{"formula": "Sr8Ga8O19", "sg": "Cm", "xc": "DFT-HSE06", "net magnetic moment [μB per atom]": 0.00}
{"formula": "cubic PbHfO3", "sg": "Pm-3m", "xc": "DFT-r2SCAN", "net magnetic moment [μB per atom]": 0.00}
{"formula": "Mg3CdSe4", "sg": "I-42m", "xc": "r²SCAN+rVV10", "net magnetic moment [μB per atom]": 0.00}
{"formula": "Co4Ir5", "sg": "Immm", "xc": "DFT-r2SCAN", "net magnetic moment [μB per atom]": 0.00}
{"formula": "Ba2VS4", "sg": "Pnma", "xc": "r²SCAN+rVV10", "net magnetic moment [μB per atom]": 0.14}
{"formula": "Na3Sr9Ag2", "sg": "P-3m1", "xc": "DFT-r2SCAN", "net magnetic moment [μB per atom]": 0.00}
{"formula": "La5Sn2Te2", "sg": "Cmce", "xc": "DFT-r2SCAN", "net magnetic moment [μB per atom]": 0.00}
{"formula": "Mo3N2", "sg": "R-3m", "xc": "DFT-r2SCAN", "net magnetic moment [μB per atom]": 0.00}